DFT results

DFT (LDA) run on Sn3Si5 in P3m1, on the lattice of Ge3Si5 finished: density of states within about 0.2 eV of the Fermi level = 0.113 states/eV per atom